First-principles data

compound  space group  method  lattice constant a [Å]  lattice constant b [Å]  lattice constant c [Å]  density [g/cm³]  mean distance to the nearest neighbour [Å]  shortest distance from Cr to its first shell of neighbours [Å]
LiCrTiO4 (lithium chromium titanate)  Imma  PBEsol  5.781  5.906  8.222  4.041  1.952  1.972